Calculations on wurtzite cadmium telluride ([0001] axis strained uniaxially by -1.5%) with MACE-MPA-0+D3(BJ) (machine-learned potential) yield an energy relative to the unstrained cell of 1.221 meV/atom and a uniaxial stress, positive in tension of -0.732 GPa.